Simulation summary

Calculations on a nanosheet of HfSe2 (biaxial strain ε∥ = +1%) with PBEsol yield an ionization potential of 5.56 eV.

With r²SCAN, we obtain for a nanosheet of GeO an ionization potential of 5.91 eV.

With PBE0@PBE, we obtain for a sheet of Sn2ZrPtS4Se4 (+3% uniaxial strain in its plane, at right angles to a shortest lattice vector, other dimensions held) an ionization potential of 6.77 eV.

Calculations on a nanosheet of HfSTe (biaxial strain ε∥ = +2.25%) with PBEsol (remark: doubtful) yield an ionization potential of 5.57 eV.

With PW91, we obtain for a nanosheet of AsPSe2Te (uniaxial strain of +6% in the sheet plane, transverse to the shortest primitive vector) (remark: doubtful: the k-points may have missed a band edge, or a crossing of bands) an ionization potential of 4.47 eV.

Calculations on a nanosheet of S5SeSnW2 with r²SCAN+rVV10 (remark: doubtful) yield an ionization potential of 5.81 eV.

Calculations on a nanosheet of Sb2Se2Te (biaxial strain ε∥ = -1.6%) with PBEsol (remark: doubtful) yield an ionization potential of 5.23 eV.

With WC, we obtain for a nanosheet of Cu2S4W (biaxial strain ε∥ = +4%) an ionization potential of 5.75 eV.

Calculations on a nanosheet of Pt2S3Se3Sn with r²SCAN+D3(BJ) (remark: doubtful) yield an ionization potential of 6.19 eV.

With PBE, we obtain for a sheet of SnGeSb4S8 (remark: doubtful) an ionization potential of 6.02 eV.

Calculations on a nanosheet of Sb2SeTe2 with SCAN (remark: doubtful) yield an ionization potential of 5.70 eV.

With PBE+D3(BJ), we obtain for a nanosheet of AlCdInS4 (remark: doubtful) an ionization potential of 5.30 eV.

With HSEsol, we obtain for a nanosheet of BiSbSe3 an ionization potential of 6.09 eV.

With PBE+D3(BJ), we obtain for a sheet of Al8Te2Se5S an ionization potential of 5.63 eV.

With r²SCAN, we obtain for a nanosheet of Bi2Te3 an ionization potential of 5.59 eV.

With r²SCAN, we obtain for a nanosheet of AlN an ionization potential of 5.56 eV.

Calculations on a nanosheet of F3Ti with HSEsol (remark: doubtful: this k-mesh is coarse for a metal) yield an ionization potential of 6.76 eV.

With HSE06@PBE, we obtain for a nanosheet of Br6GeZn an ionization potential of 7.73 eV.

With revPBE, we obtain for a nanosheet of GeS2Se2Si an ionization potential of 5.84 eV.

With LDA, we obtain for a sheet of InSb3Se2Te4 (remark: doubtful) an ionization potential of 5.21 eV.

Calculations on a sheet of PbSnI6 with LDA yield an ionization potential of 6.34 eV.

Calculations on a sheet of InSe with PBEsol yield an ionization potential of 5.43 eV.

Calculations on a nanosheet of BiSb3Se4Te2 with r²SCAN+rVV10 yield an ionization potential of 5.83 eV.

With r²SCAN, we obtain for a sheet of InSbSeTe2 (on the lattice of BiSbSeTe2) (remark: doubtful) an ionization potential of 5.67 eV.

Calculations on a nanosheet of MoO2 (biaxial strain ε∥ = +2%) with PBEsol yield an ionization potential of 6.47 eV.

Calculations on a nanosheet of BrClP2Zr2 with AM05 (remark: doubtful) yield an ionization potential of 3.91 eV.

With PBE+D3(BJ), we obtain for a nanosheet of ordered InTe0.5Se0.5 (remark: doubtful) an ionization potential of 5.31 eV.

With LDA, we obtain for a nanosheet of ordered Ge0.5Sn0.5Se2 (biaxial strain ε∥ = +2.4%) an ionization potential of 6.12 eV.

Calculations on a nanosheet of S2Sn with HSE06 yield an ionization potential of 7.41 eV.

With HSE06@PBE, we obtain for a sheet of In3GaS4 (on the lattice of In3GaSe4) (remark: doubtful) an ionization potential of 6.66 eV.

With PBE, we obtain for a nanosheet of ordered GeS0.5Se0.5 an ionization potential of 4.32 eV.

With rev-vdW-DF2, we obtain for a nanosheet of MoS2 (biaxial strain ε∥ = +1%) an ionization potential of 5.88 eV.